DFT results

formula; system; functional; remark; Y 3d5/2 binding energy shift relative to the substrate peak [eV]
adsorbate-free Y₂O₃(111) in the bixbyite structure; "surface Y atom (bonded to 5 O, and to O of the adsorbate; 0.8 Å below the adsorbate-free surface's top heavy atom; one of 2 alike) beside reacted EtOH (split into C2H5O (on Y) and H (on O)), surface concentration Γ = 0.52 nm⁻²"; PBEsol ΔSCF on r2SCAN+rVV10 geometries; "its lab check passed, but had no case like this; other products may be lower; less sure for a transition metal in a compound"; 0.29